Simulation summary

Compound & Space group & Case & Theory & Remark & Result \\
\hline
P2 Sb1 Sr4 & I$\bar{4}$2d & - & SCAN+rVV10 & - & average DOS within approximately ±0.4 eV of the Fermi level 0.771 states/eV per atom \\
Pd3 Pt3 Ti2 & P6$_3$/mmc & neutral Pd$_{\mathrm{Ti}}$ (site 1 of 2), 48-atom supercell & BEEF-vdW & - & average DOS within approximately ±0.4 eV of the Fermi level 0.530 states/eV per atom \\
Ca2 Sr1 Zn2 & P4/mbm & Ga$_{\mathrm{Zn}}$, 1 out of 12 & AM05 & - & average DOS within approximately ±0.4 eV of the Fermi level 0.800 states/eV per atom \\
C3 Nb2 Zr1 & Immm & neutral N$_{\mathrm{i}}$, 30-atom supercell & PBEsol & - & average DOS within approximately ±0.4 eV of the Fermi level 0.311 states/eV per atom \\
TaW3S4Se4 & Pm & Bi substituting for W (site 3 of 3), 1 in 6 & HSEsol & - & average DOS within approximately ±0.4 eV of the Fermi level 0.301 states/eV per atom \\
Cu1 Ge2 La2 Pd1 & P$\bar{6}$m2 & neutral V$_{\mathrm{Ge}}$ (next to 3 Pd), 24-atom supercell & SG4 & doubtful: the cell's symmetry or starting geometry may have kept it from a lower structure & average DOS within approximately ±0.4 eV of the Fermi level 0.574 states/eV per atom \\
Al4 Ir1 Pt2 & C2/m & - & r²SCAN+SOC & - & average DOS within approximately ±0.4 eV of the Fermi level 0.130 states/eV per atom \\
Au1 Nb5 & P2/m & - & vdW-DF2 & - & average DOS within approximately ±0.4 eV of the Fermi level 0.955 states/eV per atom \\
Fe3 Ta2 Ti1 & P4/mmm & neutral V$_{\mathrm{Fe}}$ (14-fold site), 24-atom supercell & OFR2 & - & average DOS within approximately ±0.4 eV of the Fermi level 0.734 states/eV per atom; spin polarization near E$_F$ 48.85 %; net spin magnetization integrated over the cell 6.127 μB; largest local magnetic moment (spin contribution) 1.309 μB \\
orthorhombic PtSi & - & Zr$_{\mathrm{Pt}}$, 1 out of 16 & r²SCAN+SOC & - & average DOS within approximately ±0.4 eV of the Fermi level 0.285 states/eV per atom \\
Au3 Pd1 Zr2 & P4mm & Ni$_{\mathrm{Pd}}$, 1 out of 4 & r²SCAN-L & - & average DOS within approximately ±0.4 eV of the Fermi level 0.438 states/eV per atom \\
LiZr3 & I4/mmm & - & r²SCAN+SOC & - & average DOS within approximately ±0.4 eV of the Fermi level 1.037 states/eV per atom \\
Sn1 Te3 & P4/mmm & - & r²SCAN+SOC & - & average DOS within approximately ±0.4 eV of the Fermi level 0.454 states/eV per atom \\
Ir1 Te2 Zr6 & P$\bar{6}$2m & - & r2SCAN & - & average DOS within approximately ±0.4 eV of the Fermi level 0.631 states/eV per atom \\
Pb7 Pd1 Pt2 & Fmm2 & - & PBEsol & - & average DOS within approximately ±0.4 eV of the Fermi level 0.488 states/eV per atom \\
Lu2Cu2Co2As3P & C2 & - & SOGGA & - & average DOS within approximately ±0.4 eV of the Fermi level 0.434 states/eV per atom \\